| formula | symmetry | method | elastic constant C44 [GPa] | highest phonon frequency at q = 0 for the cell used in the calculation [1/cm] | Poisson's ratio (Voigt–Reuss–Hill average) | polycrystalline longitudinal sound velocity [km/s] | vt (polycrystal) [km/s] | θD from the mean sound velocity [K] |
|---|---|---|---|---|---|---|---|---|
| Ag2ZnSiTe4 | I-42m | PBEsol | 23.11 | 338.6 | 0.351 | 3.516 | 1.683 | 183.3 |